[ωB97X-D3(BJ)] gaseous NbF4(OiPr), name: tetrafluoro(isopropoxo)niobium: shortest centre–ligand Nb–F bond distance = 1.861 Å, longest Nb(center)–F(ligand) distance = 1.887 Å, internuclear separation R(Nb–O) = 1.812 Å, smallest angle between two Nb–F bonds at the same Nb atom = 86 °, largest ∠F–Nb–F = 164 °, F-Nb-O bond angle (min.) = 96 °
[ωB97X-D3(BJ)] gaseous NbF5(OMe2), name: (dimethyl ether)pentafluoroniobium: shortest centre–ligand Nb–F bond distance = 1.836 Å, longest Nb(center)–F(ligand) distance = 1.877 Å, internuclear separation R(Nb–O) = 2.254 Å, smallest angle between two Nb–F bonds at the same Nb atom = 88 °, largest ∠F–Nb–F = 163 °, F-Nb-O bond angle (min.) = 81 °